{"compound": "Ca2MgS3", "space_group": "P-3m1, No. 164", "system": "antimony incorporated on the magnesium sublattice (Sb_Mg), 1 in every 4 substituted", "method": "r2SCAN+D3(BJ)", "remark": "doubtful: the moment doesn't fit the electron count, so bands are partly filled on this k-mesh", "total magnetization of the cell [Bohr magnetons]": 0.703, "highest spin magnetic moment among all atomic sites [Bohr magnetons]": 0.228}
{"compound": "ordered Mg0.5Cd0.5I2", "space_group": "R-3m, No. 166", "system": "aluminum incorporated on the cadmium sublattice (Al_Cd), 1 in every 4 substituted", "method": "rVV10", "remark": "doubtful: the moment doesn't fit the electron count, so bands are partly filled on this k-mesh", "total magnetization of the cell [Bohr magnetons]": 0.556, "highest spin magnetic moment among all atomic sites [Bohr magnetons]": 0.220}
{"compound": "Al7As2Sb5", "space_group": "P1, No. 1", "system": "neutral antimony on the aluminum site (Sb_Al) (site 7 of 7), periodic cell with 42 atoms", "method": "r²SCAN", "remark": "doubtful", "total magnetization of the cell [Bohr magnetons]": 0.220, "highest spin magnetic moment among all atomic sites [Bohr magnetons]": 0.038}
{"compound": "Zn3Mo2O9", "space_group": "P21/m, No. 11", "system": "titanium incorporated on the zinc sublattice (Ti_Zn) (site 2 of 3), 1 in every 6 substituted", "method": "r²SCAN", "total magnetization of the cell [Bohr magnetons]": 2, "highest spin magnetic moment among all atomic sites [Bohr magnetons]": 0.644}
{"compound": "davemaoite (monocalcium silicate)", "space_group": "Pm-3m, No. 221", "system": "niobium incorporated on the calcium sublattice (Nb_Ca), 1 in every 8 substituted", "method": "r2SCAN+D3(BJ)", "total magnetization of the cell [Bohr magnetons]": 3, "highest spin magnetic moment among all atomic sites [Bohr magnetons]": 2.189}
{"compound": "MnPt2Se6", "system": "neutral Pt vacancy in a sheet, 27-atom cell", "method": "r²SCAN", "total magnetization of the cell [Bohr magnetons]": 9, "highest spin magnetic moment among all atomic sites [Bohr magnetons]": 3.390}
{"compound": "Zr3Ge2SiN8", "space_group": "Imm2, No. 44", "system": "niobium incorporated on the zirconium sublattice (Nb_Zr) (6-fold site), 1 in every 6 substituted", "method": "GGA-PBEsol", "total magnetization of the cell [Bohr magnetons]": 0.959, "highest spin magnetic moment among all atomic sites [Bohr magnetons]": 0.199}
{"compound": "L12 FePd3", "space_group": "Pm-3m, No. 221", "system": "lead incorporated on the palladium sublattice (Pb_Pd), 1 in every 24 substituted", "method": "HISS", "remark": "doubtful", "total magnetization of the cell [Bohr magnetons]": 34}
{"compound": "VTiTaO6", "space_group": "P42nm, No. 102", "system": "neutral oxygen self-interstitial (O_i), periodic cell with 36 atoms", "method": "GGA-PBEsol", "total magnetization of the cell [Bohr magnetons]": 6, "highest spin magnetic moment among all atomic sites [Bohr magnetons]": 1.002}
{"compound": "stannite-type Cu2CdGeTe4", "system": "lutetium incorporated on the cadmium sublattice (Lu_Cd), 1 in every 4 substituted", "method": "GGA-PBEsol", "remark": "doubtful", "total magnetization of the cell [Bohr magnetons]": 0.334, "highest spin magnetic moment among all atomic sites [Bohr magnetons]": 0.037}
{"compound": "Ga6P4AsSb", "space_group": "P3m1, No. 156", "system": "germanium incorporated on the phosphorus sublattice (Ge_P) (site 4 of 4), 1 in every 16 substituted", "method": "r²SCAN", "remark": "doubtful", "total magnetization of the cell [Bohr magnetons]": 0.163, "highest spin magnetic moment among all atomic sites [Bohr magnetons]": 0.015}
{"compound": "alpha-As2Te3", "space_group": "C2/m", "system": "Ta substituting for As (6-fold site), 1 in 12", "method": "PBEsol+SOC", "remark": "doubtful: the moment doesn't fit the electron count, so bands are partly filled on this k-mesh", "total magnetization of the cell [Bohr magnetons]": 0.670, "highest spin magnetic moment among all atomic sites [Bohr magnetons]": 0.262, "largest absolute orbital contribution to an atom's magnetic moment [Bohr magnetons]": 0.088}